DFT results

HSE06 on r2SCAN geometries predicts that an O atom (bonded to 3 In and 1 Zn at 2.05 to 2.45 Å) in a-InGaZnO4 obtained at a quenching rate of 270 K ps⁻¹ (sample 6, generated by quenching, no defect introduced) (remark: such values missed their lab check; a learned potential made the glass) has a ¹⁷O quadrupolar coupling constant C_Q of 2.50 MHz.